the reaction CH3C(CH2)CH2* + O* → tmm* + OH* on Mo(111), tmm: trimethylenemethane / r2SCAN+rVV10//rev-vdW-DF2 (remark: the same calculation in rev-vdW-DF2 missed its lab check) / activation barrier from the separately adsorbed reactants 0.79 eV
the reaction Cu(acac)* + H* → Cu* + Hacac* on Cu(111), Hacac: acetylacetone (enol), acac: acetylacetonate / rev-vdW-DF2 (remark: this method missed its lab check; the saddle is only one stage's, and another may be higher; DFT didn't follow the whole path) / activation barrier from the separately adsorbed reactants 0.97 eV
elementary step MoOCl4* + SiCl3* → MoOCl3* + SiCl4* on Si-terminated tetragonal MoSi2(112) / RPBE//rev-vdW-DF2 (remark: the surface itself rearranges; a lower path, on which other bonds change too, may exist; a much lower path may exist; further bonds break past the saddle) / activation barrier from the separately adsorbed reactants 2.19 eV
the reaction cyclo[C(CHCH)CHCHCHCH]* + O* → cyclo[C(CHC)CHCHCHCH]* + OH* on Co(0001) / r2SCAN+rVV10//rev-vdW-DF2 (remark: the same calculation in rev-vdW-DF2 missed its lab check; its magnetic state may differ from rev-vdW-DF2's; close to its periodic image, so may depend on the cell's size) / activation barrier from the separately adsorbed reactants 1.22 eV
cyclo[C(CHCH2)CHCHCHCH]* + O* → cyclo[C(CHCH)CHCHCHCH]* + OH* on Ru(10-11) / optB88-vdW//rev-vdW-DF2 (remark: the same calculation in rev-vdW-DF2 missed its lab check) / activation barrier from the separately adsorbed reactants 1.43 eV
the reaction Si2H6* + F* → SiH3SiH2* + HF* on Si-terminated C54-TiSi2(111) / rev-vdW-DF2 (remark: this method missed its lab check) / activation barrier from the separately adsorbed reactants 1.66 eV
elementary step CH3N(C)CH2CH(CH3)O* + O* → CH3N(C)CH2CH(CH2)O* + OH* on Ni(111) / RPBE//rev-vdW-DF2 / activation barrier from the separately adsorbed reactants 2.14 eV
the reaction (Cp)* + O* → cyclo[CCHCHCHCH]* + OH* on Rh(111) / rev-vdW-DF2 (remark: this method missed its lab check) / activation barrier from the separately adsorbed reactants 1.73 eV
reaction Ni(acac)* + H* → Ni* + Hacac* on Al/Ni-terminated NiAl(110), Hacac: acetylacetone (enol), acac: acetylacetonate / r2SCAN+rVV10//rev-vdW-DF2 (remark: the same calculation in rev-vdW-DF2 missed its lab check; the saddle is only one stage's, and another may be higher; DFT didn't follow the whole path) / activation barrier from the separately adsorbed reactants 1.97 eV
N(CH3)2* + N2H4* -> HN(CH3)2* + NH2NH* on Hf/N-terminated HfN (100) / RPBE//rev-vdW-DF2 (remark: the program warned about an electronic state; a lower minimum lies just before the saddle; the top lies below the separated reactants or products) / activation barrier from the separately adsorbed reactants -0.13 eV
the reaction Al(CH3CH(CH2)CH3)2* + TiBr4* → Al(CH3CH(CH2)CH3)2Br* + TiBr3* on Al-terminated Al3Ti(110) / rev-vdW-DF2 (remark: this method missed its lab check; the program warned about an electronic state; close to its periodic image, so may depend on the cell's size; further bonds break past the saddle) / activation barrier from the separately adsorbed reactants 0.51 eV
the reaction TiCl4* + SiI3* → TiCl3* + SiClI3* on Si-terminated TiSi(210) (axes b < c < a) / r2SCAN+rVV10//rev-vdW-DF2 (remark: the same calculation in rev-vdW-DF2 missed its lab check; an adsorbate has partly split; close to its periodic image, so may depend on the cell's size; only an estimate, as no saddle converged) / activation barrier from the separately adsorbed reactants 1.61 eV